| formula | space group | case | method | remark | result |
|---|---|---|---|---|---|
| hexagonal magnesium diboride (10$\bar{1}$1) surface | - | 8.5 Å thick layer | optB86b-vdW | - | electron work function 3.7 eV |
| Ti$_{2}$Mn$_{3}$Si | P6$_{3}$/mmc | - | PBEsol | - | N(E) within ~0.4 eV of E$_{F}$ 1.146 states/eV per atom |
| WAl | P4/nmm | (110) surface, 11.5 Å film | HSE06 | - | N(E) within ~0.2 eV of E$_{F}$ 0.337 states/eV per atom |
| BaCaWO$_{3}$F$_{4}$ | Cc | - | PBEsol | doubtful | electron effective mass 2.09 m0 |